When the (100) face of TaBa$_{2}$TlO$_{6}$ (space group Fm$\bar{3}$m) is calculated with DFT-r2SCAN, the surface energy is 1.1 J/m².